Calculated properties

Formula; System; Method; Remark; P-H distance (breaking bond) [Å]; P-H Mayer bond order (breaking bond); Rh-P distance (forming bond) [Å]; Rh-P Mayer bond order (forming bond); Rh-H distance (forming bond) [Å]; Rh-H Mayer bond order (forming bond)
the transition state of the gas-phase oxidative addition RhCl3 + PH3 → RhH(PH2)Cl3; singlet path; ωB97X-D3(BJ); spin-contaminated; 1.55; 0.62; 2.34; 0.69; 1.73; 0.34